Calculations on Co5Pd3 (R3m, #160) (P = 5 GPa) with GGA-PBEsol yield a near-Fermi-level density of states (DOS, window half-width ≈ 0.2 eV) of 1.041 states/eV per atom, a degree of spin polarisation around EF of -66.80 % and a highest spin magnetic moment among all atomic sites of 1.940 μB.

Calculations on MoPd3Si5 (P3m1, #156) (in the MoNi3Si5 lattice) with HSE yield a near-Fermi-level density of states (DOS, window half-width ≈ 0.2 eV) of 0.273 states/eV per atom.

With AM05, we obtain for Mo2In2C (P63/mmc) a near-Fermi-level density of states (DOS, window half-width ≈ 0.2 eV) of 0.527 states/eV per atom.

Calculations on LaAu2Cd2 (I4/mmm, #139) (in the LaAu2Zn2 lattice) with r²SCAN yield a near-Fermi-level density of states (DOS, window half-width ≈ 0.2 eV) of 0.541 states/eV per atom, a VRH shear modulus G of 16.67 GPa, a Hill Young's modulus EH of 48.17 GPa, an elastic stiffness constant C11 of 141.1 GPa, an elastic stiffness constant C12 of 136.6 GPa and an elastic stiffness constant C13 of 146.5 GPa.

With r²SCAN, we obtain for ordered Cd0.2Hg0.8Se0.4Te0.6 (C2/m, #12) (P = 3 GPa) a near-Fermi-level density of states (DOS, window half-width ≈ 0.2 eV) of 0.435 states/eV per atom.

Calculations on FePt5Zn4 (P4/mmm, #123) with rVV10 yield a near-Fermi-level density of states (DOS, window half-width ≈ 0.2 eV) of 0.400 states/eV per atom, a degree of spin polarisation around EF of -35.30 %, a VRH shear modulus G of 62.73 GPa, a Hill Young's modulus EH of 167.7 GPa, an elastic stiffness constant C11 of 282.9 GPa and an elastic stiffness constant C12 of 94.50 GPa.

Calculations on Ni2Pd2Sn3 (Amm2, #38) (in the Ni2Cu2Sn3 lattice) with r²SCAN yield a near-Fermi-level density of states (DOS, window half-width ≈ 0.2 eV) of 0.515 states/eV per atom, a VRH shear modulus G of 27.32 GPa, a Hill Young's modulus EH of 76.95 GPa, a Poisson's ratio (Voigt–Reuss–Hill average) of 0.408, a longitudinal sound speed in the polycrystalline material of 4.272 km/s and an aggregate shear-wave velocity VS of 1.683 km/s.

With GGA-PBEsol, we obtain for Mn5Pd (Amm2, #38) (in the Mn5Co lattice) a near-Fermi-level density of states (DOS, window half-width ≈ 0.2 eV) of 1.131 states/eV per atom.

Calculations on Sc4AuCu2Ga (R-3m, #166) with r²SCAN yield a near-Fermi-level density of states (DOS, window half-width ≈ 0.2 eV) of 0.656 states/eV per atom, a VRH shear modulus G of 44.48 GPa, a Hill Young's modulus EH of 116.0 GPa, an elastic stiffness constant C11 of 169.0 GPa, an elastic stiffness constant C12 of 68.98 GPa and an elastic stiffness constant C13 of 58.02 GPa.

With GGA-PBEsol, we obtain for Hf2Ir3Ni4 (C2/m, #12) (in the Hf2Co3Ni4 lattice) a near-Fermi-level density of states (DOS, window half-width ≈ 0.2 eV) of 0.750 states/eV per atom.

With r²SCAN, we obtain for L10 VRh (P = 3 GPa) a near-Fermi-level density of states (DOS, window half-width ≈ 0.2 eV) of 1.024 states/eV per atom and an avg. Fermi velocity vF of 4.602 10⁵ m/s.

Calculations on MoNiCuAl (P4mm, #99) (biaxially strained by +2% in the (100) plane) with GGA-PBEsol yield a near-Fermi-level density of states (DOS, window half-width ≈ 0.2 eV) of 0.527 states/eV per atom, an avg. Fermi velocity vF of 4.654 10⁵ m/s, a strain-induced change in total energy of 8.504 meV per atom and a mean in-plane stress σ∥ (positive = tensile) of 5.434 GPa.

Calculations on HfFePd6 (P4/mmm, #123) (-2.4% biaxial strain in (001), no Poisson relaxation) with HSE yield a near-Fermi-level density of states (DOS, window half-width ≈ 0.2 eV) of 0.203 states/eV per atom, a degree of spin polarisation around EF of -3.13 % and a highest spin magnetic moment among all atomic sites of 3.873 μB.

Calculations on Sc4IrAu2Zn (R-3m, #166) with r²SCAN+SOC yield a near-Fermi-level density of states (DOS, window half-width ≈ 0.2 eV) of 0.633 states/eV per atom.

With LAK, we obtain for NbWSe4 (Cm) (on the lattice of NbWS4) a near-Fermi-level density of states (DOS, window half-width ≈ 0.2 eV) of 0.405 states/eV per atom.

Calculations on ZnZr4In5 (P4/mmm, #123) (in the MgZr4In5 lattice) with GGA-PBEsol yield a near-Fermi-level density of states (DOS, window half-width ≈ 0.2 eV) of 0.601 states/eV per atom.

With HSEsol, we obtain for Ti2Ag3 (I4/mmm, #139) (P = 5 GPa) a near-Fermi-level density of states (DOS, window half-width ≈ 0.2 eV) of 0.421 states/eV per atom, a degree of spin polarisation around EF of -3.90 % and a highest spin magnetic moment among all atomic sites of 0.908 μB.

Calculations on Ta5Ti3 (Im-3m, #229) (in the Ta5W3 lattice) with HSE yield a near-Fermi-level density of states (DOS, window half-width ≈ 0.2 eV) of 1.440 states/eV per atom.

With GGA-PBEsol, we obtain for Fe2Ir4Au3 (C2/m) a near-Fermi-level density of states (DOS, window half-width ≈ 0.2 eV) of 1.111 states/eV per atom, a degree of spin polarisation around EF of 15.68 % and a highest spin magnetic moment among all atomic sites of 2.878 μB.

With GGA-PBEsol, we obtain for TaRh3B (Pm-3m, #221) (in the HfRh3B lattice) a near-Fermi-level density of states (DOS, window half-width ≈ 0.2 eV) of 1.337 states/eV per atom, a VRH shear modulus G of 40.35 GPa, a Hill Young's modulus EH of 114.8 GPa, an elastic stiffness constant C11 of 402.9 GPa, an elastic stiffness constant C12 of 167.8 GPa and an elastic stiffness constant C44 of 15.82 GPa.

Calculations on NbCo2Pt (Fm-3m, #225) with r²SCAN yield a near-Fermi-level density of states (DOS, window half-width ≈ 0.2 eV) of 0.861 states/eV per atom, an avg. Fermi velocity vF of 3.616 10⁵ m/s, a degree of spin polarisation around EF of -16.27 % and a highest spin magnetic moment among all atomic sites of 1.824 μB.

With HSE, we obtain for ZrNi2Cd3 (P6/mmm, #191) (in the ZrNi2Zn3 lattice) a near-Fermi-level density of states (DOS, window half-width ≈ 0.2 eV) of 0.448 states/eV per atom and a highest spin magnetic moment among all atomic sites of 0.000 μB.

Calculations on ScAl2 (P6/mmm, #191) with GGA-PBEsol yield a near-Fermi-level density of states (DOS, window half-width ≈ 0.2 eV) of 0.388 states/eV per atom and an avg. Fermi velocity vF of 5.391 10⁵ m/s.

Calculations on ScZr2Rh4Zn (R-3m, #166) with LDA yield a near-Fermi-level density of states (DOS, window half-width ≈ 0.2 eV) of 0.650 states/eV per atom.